First-principles data

[optB86b-vdW] BaSrHf2O6 in Fm-3m, on the lattice of BaSrTi2O6: computed smallest direct gap = 3.913 eV
[HSE06@PBE] Zr3Ge3N8 in R3, -2% biaxial strain in the (0001) plane: computed smallest direct gap = 3.650 eV